Formula; Symmetry; Case; Method; Remark; Result
BaMgIn3; -; (100)-oriented slab, around 7 angstroms thick, outermost indium swapped out for gallium; r²SCAN; -; D(E) averaged from about 0.2 eV below to about 0.2 eV above E_F 0.584 states/eV per atom
orthorhombic Ir2Si(010) surface; Pnma; 6.0 Å thick layer; r2SCAN+SOC; doubtful: it includes the strain energy of another functional's geometry; γ_surf 2.3 J m⁻²
monoclinic FeCo2Pt5Ni2; P2/m; -; GGA-PBEsol; -; "v_L (polycrystal) 4.973 km/s; shear sound speed (polycrystalline) 2.653 km/s; elastic-constant Debye temperature T_D 375.1 K"
rhombohedral Cd5HgTe6; R3; neutral V_Cd (site 2 of 3), calculated in a cell of 24 atoms; r²SCAN; doubtful: the moment doesn't fit the electron count, so bands are partly filled on this k-mesh; "net spin magnetisation per cell 1.19 Bohr magnetons; largest single-site spin moment (m_max) 0.153 Bohr magnetons"
tetragonal Ir5Pt(110) surface; P4/mmm; 7.7 Å thick layer; MS-PBEl; doubtful; D(E) averaged from about 0.2 eV below to about 0.2 eV above E_F 1.405 states/eV per atom
orthorhombic In3GaAs3Sb; Pmm2; neutral As_Sb, relative to the pure elements, supercell of 32 atoms; HSE; -; E_form -0.5 eV
orthorhombic Cd2ZnSeTe2(100) surface; Cmc21; 6.6 Å thick layer; r²SCAN; -; γ_surf 0.3 J m⁻²
hexagonal IrAl3; P63/mmc; Hf_Ir, doped with 25% hafnium; BLYP; -; D(E) averaged from about 0.4 eV below to about 0.4 eV above E_F 0.277 states/eV per atom
δ-Pd2Al3; -; W_Al (6-fold site), on 1 of 18 sublattice sites; r²SCAN; -; D(E) averaged from about 0.4 eV below to about 0.4 eV above E_F 0.349 states/eV per atom
hexagonal Sc6RuP2(10-10) surface; P-62m; 12.4 Å thick layer; HSEsol+SOC; doubtful: it includes the strain energy of another functional's geometry; γ_surf 0.9 J m⁻²
orthorhombic NbFe4B2; Cmmm; -; MACE-MPA-0 (machine-learned potential); doubtful: it relaxed to a cell whose proportions differ from the given one's by over 8%; enthalpy of formation -0.3 eV per atom
rhombohedral AgCrTe2(11-20) surface; R-3m; 7.9 Å thick layer; PBEsol+DMFT; -; "highest long-lived on-site d-electron moment in the paramagnetic (PM) phase 3.843 Bohr magnetons; max. d-shell μ_inst 3.999 Bohr magnetons"